Relaxed structures from a DFT study of interstitial C at the Frank partial of interstitial type in C (Fd-3m)

They can include metastable forms and reference structures, such as a clean host or a free molecule. Learned potentials proposed many of the starting structures, and made any amorphous part.

The defect in the dipole's cell (C625), relaxed in r2SCAN:
625
Lattice="13.1884 -13.3421 0.0001 13.2961 13.3421 0.0001 0 0 10.0687" pbc="T T T"
C 16.675 -8.154 0.008
C 16.702 -6.629 0.034
C 12.282 -6.463 0.007
C 13.758 -5.963 0.023
C 9.31 -4.506 0.022
C 10.788 -3.918 0.043
C 18.342 1.946 0.03
C 15.342 2.344 0.044
C 15.324 3.921 0.018
C 12.336 4.427 0.041
C 12.346 5.967 0.018
C 9.406 6.627 0.035
C 9.436 8.153 0.015
C 18.185 -6.258 0.06
C 18.21 -4.7 0.082
C 13.767 -4.424 0.05
C 19.689 -4.336 0.094
C 15.262 -3.958 0.07
C 19.743 -2.769 0.126
C 15.28 -2.394 0.101
C 10.778 -2.347 0.076
C 7.779 -1.943 0.079
C 16.782 -1.935 0.138
C 12.283 -1.82 0.084
C 12.296 -0.252 0.107
C 13.802 0.252 0.103
C 13.822 1.82 0.066
C 9.316 1.924 0.123
C 10.818 2.391 0.091
C 6.369 2.744 0.092
C 10.84 3.956 0.062
C 6.423 4.324 0.074
C 7.898 4.69 0.072
C 7.924 6.252 0.058
C 16.775 -0.315 0.198
C 9.323 0.307 0.187
C 7.849 -0.161 0.292
C 18.253 0.149 0.335
C 5.332 -0.899 1.006
C 20.77 0.902 1.04
C 3.878 -0.72 1.073
C 22.241 -0.71 1.125
C 3.868 0.716 1.096
C 22.227 0.727 1.1
C 2.534 1.261 1.147
C 12.999 -12.576 1.168
C 15.849 -10.583 1.208
C 11.586 -10.529 1.195
C 13.008 -10.007 1.208
C 8.634 -8.698 1.213
C 13.014 -8.494 1.234
C 10.09 -8.069 1.229
C 14.475 -8.013 1.25
C 7.135 -6.302 1.232
C 7.115 -4.746 1.237
C 4.121 -3.132 1.185
C 21.953 -3.114 1.244
C 23.449 -2.754 1.221
C 5.55 -2.387 1.178
C 23.578 -1.254 1.165
C 24.913 1.277 1.166
C 20.554 2.397 1.176
C 4.157 3.116 1.226
C 21.984 3.144 1.19
C 18.993 4.764 1.224
C 18.974 6.321 1.226
C 16.035 6.553 1.235
C 16.015 8.084 1.219
C 13.094 8.502 1.233
C 17.473 8.713 1.209
C 13.101 10.017 1.209
C 14.522 10.541 1.191
C 14.494 12.076 1.157
C 13.114 12.586 1.169
C 17.394 -8.726 1.263
C 18.912 -6.854 1.319
C 10.071 -6.537 1.252
C 14.491 -6.491 1.277
C 15.976 -6.059 1.297
C 11.541 -5.965 1.269
C 20.413 -4.941 1.325
C 15.997 -4.51 1.325
C 11.534 -4.418 1.296
C 17.487 -4.095 1.349
C 8.564 -4.035 1.284
C 13.026 -3.897 1.312
C 8.532 -2.417 1.327
C 13.031 -2.342 1.339
C 10.03 -1.832 1.343
C 11.56 1.849 1.347
C 16.072 1.842 1.319
C 13.069 2.348 1.324
C 17.571 2.434 1.282
C 13.077 3.903 1.299
C 8.619 4.094 1.337
C 17.541 4.053 1.255
C 14.57 4.427 1.276
C 10.107 4.511 1.318
C 5.697 4.936 1.313
C 14.564 5.976 1.255
C 10.131 6.061 1.295
C 11.615 6.496 1.274
C 7.197 6.85 1.321
C 11.634 8.018 1.252
C 8.715 8.727 1.274
C 17.52 -2.501 1.392
C 14.538 -1.845 1.356
C 14.54 -0.27 1.374
C 10.056 -0.233 1.407
C 16.037 0.241 1.405
C 11.55 0.275 1.374
C 7.085 2.097 1.421
C 8.582 2.502 1.373
C 19.017 -2.098 1.456
C 18.979 -0.427 1.721
C 7.12 0.438 1.663
C 5.733 -0.065 2.156
C 20.367 0.071 2.201
C 4.637 1.049 2.343
C 13.674 -12.063 2.427
C 3.357 -2.725 2.431
C 3.252 -1.239 2.363
C 21.467 -1.043 2.374
C 1.864 -0.751 2.401
C 24.25 -0.749 2.423
C 1.856 0.758 2.409
C 24.242 0.761 2.414
C 22.848 1.248 2.386
C 22.747 2.737 2.44
C 12.435 12.073 2.431
C 13.713 -10.526 2.461
C 10.864 -10.034 2.457
C 15.156 -10.045 2.472
C 10.836 -8.53 2.483
C 15.193 -8.546 2.503
C 16.675 -8.153 2.524
C 12.286 -7.987 2.498
C 7.868 -6.738 2.491
C 12.283 -6.462 2.523
C 9.328 -6.071 2.513
C 13.76 -5.96 2.54
C 9.31 -4.506 2.539
C 6.379 -4.315 2.483
C 6.322 -2.758 2.473
C 21.242 -2.515 2.501
C 4.864 2.52 2.478
C 19.78 2.778 2.464
C 15.309 3.937 2.537
C 19.727 4.338 2.475
C 16.787 4.541 2.507
C 21.187 5.067 2.476
C 12.346 5.967 2.534
C 16.773 6.098 2.494
C 13.822 6.473 2.514
C 18.239 6.761 2.483
C 13.821 7.998 2.492
C 9.434 8.156 2.531
C 18.216 8.296 2.474
C 15.269 8.544 2.475
C 10.916 8.552 2.508
C 15.242 10.047 2.451
C 10.953 10.052 2.481
C 12.396 10.535 2.464
C 16.702 -6.625 2.551
C 18.185 -6.253 2.576
C 18.209 -4.688 2.598
C 13.769 -4.42 2.567
C 19.684 -4.322 2.608
C 15.264 -3.95 2.587
C 10.788 -3.917 2.56
C 19.734 -2.735 2.638
C 15.282 -2.383 2.617
C 10.778 -2.346 2.592
C 7.779 -1.943 2.596
C 12.283 -1.818 2.6
C 12.29 -0.249 2.621
C 13.786 0.259 2.616
C 13.807 1.829 2.585
C 9.317 1.925 2.64
C 18.315 1.986 2.562
C 10.818 2.392 2.608
C 15.31 2.367 2.566
C 6.37 2.744 2.609
C 10.84 3.957 2.578
C 6.423 4.323 2.591
C 12.335 4.427 2.557
C 7.898 4.69 2.589
C 7.924 6.253 2.575
C 9.406 6.628 2.552
C 16.783 -1.913 2.653
C 16.761 -0.288 2.711
C 9.324 0.307 2.704
C 7.85 -0.161 2.809
C 18.233 0.199 2.848
C 5.332 -0.899 3.523
C 3.879 -0.72 3.59
C 22.229 -0.707 3.645
C 3.868 0.716 3.613
C 22.217 0.728 3.621
C 20.759 0.909 3.573
C 12.998 -12.576 3.682
C 15.849 -10.583 3.725
C 11.587 -10.529 3.711
C 13.009 -10.007 3.724
C 8.635 -8.696 3.729
C 10.091 -8.068 3.745
C 7.135 -6.298 3.748
C 4.121 -3.13 3.702
C 23.447 -2.752 3.736
C 5.55 -2.386 3.695
C 23.569 -1.252 3.681
C 2.534 1.261 3.664
C 24.911 1.277 3.68
C 20.55 2.404 3.695
C 4.157 3.116 3.743
C 21.985 3.146 3.706
C 18.99 4.777 3.739
C 18.973 6.328 3.742
C 16.013 8.089 3.736
C 13.093 8.502 3.749
C 17.472 8.716 3.725
C 13.101 10.017 3.724
C 14.522 10.54 3.706
C 14.493 12.075 3.671
C 13.112 12.586 3.682
C 17.395 -8.725 3.78
C 13.014 -8.493 3.751
C 14.475 -8.012 3.766
C 18.912 -6.852 3.834
C 10.072 -6.536 3.769
C 14.492 -6.49 3.794
C 15.977 -6.057 3.813
C 11.541 -5.964 3.786
C 20.412 -4.937 3.839
C 7.115 -4.744 3.754
C 15.998 -4.505 3.841
C 11.534 -4.417 3.813
C 8.565 -4.034 3.801
C 13.026 -3.896 3.829
C 21.952 -3.111 3.76
C 8.532 -2.417 3.844
C 16.042 1.868 3.828
C 13.063 2.351 3.845
C 17.538 2.505 3.774
C 13.073 3.907 3.818
C 17.523 4.091 3.76
C 14.563 4.435 3.797
C 10.107 4.512 3.835
C 5.697 4.936 3.829
C 14.561 5.981 3.774
C 10.131 6.061 3.811
C 11.615 6.496 3.791
C 16.03 6.565 3.752
C 7.197 6.851 3.835
C 11.633 8.018 3.767
C 8.714 8.729 3.79
C 17.486 -4.088 3.864
C 17.518 -2.486 3.908
C 13.03 -2.34 3.855
C 10.03 -1.831 3.861
C 14.534 -1.839 3.87
C 14.519 -0.261 3.88
C 10.056 -0.233 3.925
C 11.549 0.277 3.892
C 15.989 0.259 3.903
C 11.557 1.851 3.866
C 7.085 2.097 3.938
C 8.582 2.502 3.891
C 8.619 4.094 3.855
C 19.005 -2.084 3.987
C 7.12 0.438 4.181
C 18.938 -0.333 4.311
C 5.733 -0.065 4.673
C 20.347 0.087 4.761
C 13.673 -12.064 4.942
C 3.357 -2.725 4.949
C 3.252 -1.239 4.879
C 21.46 -1.044 4.901
C 1.863 -0.751 4.916
C 24.258 -0.749 4.934
C 1.855 0.758 4.925
C 24.246 0.76 4.927
C 4.637 1.049 4.861
C 22.854 1.249 4.901
C 12.439 12.073 4.943
C 13.713 -10.526 4.977
C 10.867 -10.034 4.972
C 15.156 -10.045 4.989
C 10.838 -8.529 4.999
C 15.193 -8.547 5.02
C 16.675 -8.153 5.041
C 12.286 -7.987 5.014
C 7.869 -6.734 5.007
C 12.283 -6.462 5.04
C 9.329 -6.07 5.03
C 6.38 -4.313 5
C 6.322 -2.757 4.99
C 21.247 -2.519 5.018
C 18.247 2.084 5.013
C 4.864 2.521 4.995
C 22.754 2.739 4.953
C 19.782 2.792 4.972
C 19.731 4.349 4.989
C 16.78 4.568 5.021
C 21.189 5.071 4.992
C 16.769 6.111 5.01
C 13.821 6.474 5.033
C 18.239 6.768 5
C 13.821 7.999 5.011
C 9.435 8.156 5.047
C 18.216 8.299 4.991
C 15.269 8.545 4.994
C 10.917 8.552 5.023
C 15.242 10.047 4.969
C 10.955 10.051 4.996
C 12.398 10.534 4.979
C 16.703 -6.626 5.067
C 18.185 -6.254 5.091
C 13.76 -5.96 5.056
C 18.211 -4.691 5.11
C 9.311 -4.505 5.056
C 13.768 -4.419 5.083
C 19.688 -4.329 5.117
C 10.788 -3.917 5.076
C 15.265 -3.948 5.101
C 19.744 -2.753 5.149
C 15.281 -2.378 5.131
C 10.777 -2.346 5.109
C 7.779 -1.942 5.113
C 12.282 -1.818 5.117
C 12.291 -0.249 5.142
C 13.787 0.259 5.138
C 13.807 1.83 5.108
C 10.817 2.392 5.126
C 15.311 2.37 5.091
C 6.369 2.744 5.126
C 15.306 3.945 5.059
C 10.839 3.957 5.097
C 6.423 4.324 5.108
C 12.334 4.428 5.076
C 7.898 4.691 5.105
C 12.346 5.968 5.052
C 7.924 6.253 5.091
C 9.406 6.628 5.068
C 16.785 -1.896 5.159
C 16.691 -0.238 5.185
C 9.324 0.308 5.222
C 9.316 1.925 5.158
C 7.85 -0.161 5.326
C 18.047 0.464 5.314
C 5.332 -0.899 6.04
C 3.878 -0.72 6.107
C 3.868 0.716 6.13
C 22.239 0.725 6.136
C 20.784 0.89 6.115
C 12.999 -12.576 6.199
C 15.849 -10.583 6.242
C 11.587 -10.529 6.228
C 13.008 -10.008 6.241
C 8.639 -8.694 6.244
C 4.121 -3.131 6.22
C 5.55 -2.386 6.213
C 23.591 -1.256 6.191
C 22.262 -0.713 6.157
C 2.533 1.261 6.181
C 24.913 1.277 6.196
C 20.574 2.41 6.206
C 21.993 3.146 6.215
C 17.472 8.715 6.245
C 13.101 10.017 6.241
C 14.522 10.54 6.224
C 14.494 12.075 6.188
C 13.113 12.585 6.198
C 17.395 -8.725 6.297
C 13.014 -8.494 6.268
C 10.092 -8.068 6.261
C 14.475 -8.013 6.283
C 10.072 -6.536 6.285
C 14.491 -6.492 6.31
C 7.137 -6.294 6.265
C 15.977 -6.059 6.328
C 11.54 -5.966 6.303
C 7.116 -4.742 6.271
C 11.533 -4.419 6.329
C 8.565 -4.033 6.318
C 13.023 -3.901 6.345
C 21.96 -3.115 6.278
C 23.455 -2.755 6.251
C 17.552 2.598 6.263
C 4.157 3.116 6.26
C 13.075 3.906 6.338
C 17.521 4.125 6.273
C 14.566 4.434 6.319
C 18.997 4.796 6.254
C 5.697 4.936 6.346
C 14.562 5.98 6.296
C 10.131 6.061 6.329
C 18.976 6.336 6.258
C 11.615 6.497 6.309
C 16.032 6.561 6.276
C 11.634 8.019 6.285
C 16.014 8.087 6.258
C 13.094 8.503 6.267
C 8.718 8.726 6.307
C 18.913 -6.852 6.351
C 20.416 -4.941 6.355
C 15.997 -4.51 6.355
C 17.493 -4.09 6.373
C 17.527 -2.493 6.413
C 8.533 -2.416 6.361
C 13.027 -2.345 6.371
C 14.529 -1.854 6.389
C 10.031 -1.831 6.378
C 14.525 -0.273 6.413
C 10.057 -0.233 6.443
C 16.003 0.221 6.441
C 11.551 0.276 6.411
C 11.559 1.85 6.386
C 16.061 1.872 6.364
C 13.066 2.35 6.365
C 8.582 2.502 6.408
C 8.619 4.094 6.372
C 10.107 4.512 6.352
C 7.198 6.85 6.352
C 19.075 -2.119 6.467
C 7.085 2.097 6.455
C 7.12 0.438 6.698
C 18.479 0.66 6.782
C 19.218 -0.619 6.997
C 5.732 -0.065 7.19
C 20.492 0.014 7.339
C 3.252 -1.239 7.397
C 21.555 -1.059 7.438
C 1.863 -0.751 7.434
C 1.856 0.758 7.442
C 24.252 0.76 7.448
C 4.637 1.049 7.378
C 22.863 1.248 7.422
C 18.439 2.109 7.388
C 13.673 -12.064 7.46
C 13.712 -10.526 7.495
C 10.866 -10.035 7.491
C 15.155 -10.046 7.506
C 10.837 -8.531 7.516
C 15.192 -8.547 7.537
C 12.284 -7.99 7.532
C 7.873 -6.731 7.525
C 9.33 -6.069 7.548
C 6.38 -4.314 7.518
C 6.322 -2.757 7.508
C 3.357 -2.725 7.467
C 21.271 -2.526 7.545
C 24.264 -0.751 7.456
C 4.864 2.521 7.512
C 22.753 2.737 7.471
C 19.818 2.839 7.462
C 19.754 4.369 7.5
C 21.194 5.079 7.507
C 16.776 6.099 7.54
C 18.241 6.763 7.521
C 13.821 7.999 7.529
C 18.217 8.297 7.511
C 15.27 8.544 7.513
C 10.918 8.551 7.542
C 15.242 10.047 7.487
C 10.958 10.051 7.515
C 12.4 10.534 7.498
C 12.443 12.072 7.463
C 16.675 -8.153 7.558
C 16.703 -6.626 7.584
C 12.28 -6.466 7.557
C 18.186 -6.254 7.608
C 13.754 -5.968 7.574
C 18.214 -4.691 7.629
C 9.311 -4.504 7.574
C 13.76 -4.435 7.6
C 19.696 -4.335 7.64
C 15.247 -3.976 7.618
C 10.788 -3.917 7.594
C 15.258 -2.433 7.646
C 10.778 -2.347 7.627
C 7.779 -1.942 7.63
C 12.283 -1.82 7.636
C 13.815 1.824 7.626
C 10.818 2.391 7.644
C 15.326 2.359 7.608
C 6.369 2.744 7.643
C 15.316 3.935 7.581
C 10.84 3.957 7.615
C 6.423 4.324 7.625
C 12.335 4.427 7.594
C 16.793 4.542 7.551
C 7.898 4.691 7.623
C 12.346 5.968 7.57
C 7.925 6.253 7.609
C 13.823 6.474 7.552
C 9.407 6.627 7.586
C 9.437 8.154 7.565
C 19.763 -2.772 7.674
C 16.735 -1.998 7.682
C 16.734 -0.467 7.75
C 12.294 -0.251 7.662
C 9.324 0.307 7.74
C 13.794 0.253 7.66
C 9.317 1.925 7.676
C 7.85 -0.161 7.844
C 18.199 -0.223 7.927
C 5.332 -0.899 8.558
C 3.878 -0.72 8.624
C 3.868 0.716 8.647
C 20.794 0.89 8.604
C 13 -12.576 8.718
C 11.587 -10.53 8.746
C 4.121 -3.131 8.738
C 5.55 -2.386 8.73
C 23.604 -1.258 8.727
C 22.283 -0.714 8.695
C 22.251 0.727 8.668
C 2.533 1.261 8.698
C 24.915 1.277 8.716
C 20.555 2.398 8.715
C 21.986 3.143 8.738
C 14.522 10.541 8.742
C 14.494 12.076 8.707
C 13.115 12.586 8.719
C 15.849 -10.583 8.759
C 13.008 -10.008 8.759
C 8.636 -8.697 8.763
C 17.394 -8.726 8.814
C 13.013 -8.495 8.786
C 10.091 -8.069 8.78
C 14.474 -8.015 8.801
C 10.071 -6.538 8.803
C 14.489 -6.495 8.829
C 7.137 -6.3 8.783
C 15.974 -6.064 8.848
C 11.54 -5.967 8.821
C 7.116 -4.745 8.789
C 11.533 -4.42 8.848
C 8.565 -4.035 8.836
C 21.965 -3.12 8.799
C 23.459 -2.757 8.775
C 16.101 1.813 8.845
C 17.619 2.387 8.784
C 4.156 3.116 8.777
C 17.559 4.043 8.793
C 14.572 4.429 8.834
C 19.003 4.769 8.772
C 14.565 5.977 8.813
C 10.131 6.061 8.846
C 18.976 6.323 8.779
C 11.615 6.496 8.826
C 16.035 6.556 8.794
C 11.634 8.018 8.803
C 16.015 8.085 8.775
C 13.094 8.503 8.785
C 8.72 8.723 8.827
C 17.473 8.714 8.763
C 13.102 10.017 8.76
C 18.913 -6.853 8.869
C 20.418 -4.944 8.876
C 15.993 -4.521 8.876
C 17.485 -4.109 8.902
C 13.023 -3.903 8.864
C 17.513 -2.537 8.946
C 8.533 -2.417 8.878
C 13.028 -2.347 8.891
C 14.532 -1.86 8.907
C 10.031 -1.832 8.896
C 14.542 -0.283 8.925
C 16.047 0.198 8.949
C 11.552 0.275 8.928
C 11.561 1.849 8.902
C 13.071 2.347 8.88
C 8.582 2.502 8.925
C 13.078 3.903 8.854
C 8.619 4.094 8.889
C 10.108 4.511 8.869
C 5.697 4.936 8.864
C 7.199 6.849 8.872
C 19.024 -2.139 9.027
C 10.057 -0.234 8.96
C 7.085 2.097 8.972
C 7.12 0.437 9.215
C 18.981 -0.491 9.301
C 5.732 -0.065 9.707
C 20.379 0.056 9.752
C 3.252 -1.239 9.915
C 21.482 -1.052 9.927
C 4.637 1.049 9.895
C 22.864 1.251 9.942
C 13.673 -12.064 9.979
C 13.712 -10.526 10.013
C 10.865 -10.034 10.009
C 15.155 -10.046 10.024
C 10.837 -8.53 10.034
C 12.285 -7.988 10.049
C 7.868 -6.739 10.043
C 6.38 -4.316 10.035
C 6.322 -2.758 10.025
C 3.357 -2.725 9.984
C 1.863 -0.751 9.952
C 24.267 -0.75 9.981
C 1.856 0.758 9.961
C 24.253 0.761 9.969
C 4.864 2.521 10.03
C 22.75 2.738 9.991
C 19.788 2.766 10.01
C 19.731 4.332 10.024
C 21.188 5.064 10.028
C 16.781 6.085 10.048
C 18.241 6.757 10.036
C 13.821 7.998 10.045
C 18.217 8.294 10.027
C 15.27 8.544 10.029
C 10.958 10.05 10.035
C 15.242 10.047 10.004
C 12.4 10.534 10.018
C 12.445 12.072 9.987
C 15.192 -8.548 10.055
C 9.328 -6.072 10.065
C 21.25 -2.525 10.053
C 16.804 4.511 10.06
C 13.823 6.473 10.067
C 10.918 8.551 10.061
